Computed values

Q: What does GFN1-xTB (tight binding) give for N2Si (#205) (+2.4% (001) biaxial strain, out-of-plane dimension fixed)?
A: The strain-induced change in total energy is 19.69 meV/atom and the half-trace of the in-plane stress tensor (compression negative) is 16.05 GPa.

Task: estimate the optPBE-vdW result for Mn2PtSn (F-43m) (remark: not the ground state).
Answer: DOS near EF (about ±0.2 eV) 1.608 states/eV per atom, Fermi-surface average of vF 1.981 10⁵ m/s, spin polarisation of the electronic states near the Fermi level -69.47 % and largest local spin magnetic moment μ_spin 3.437 μB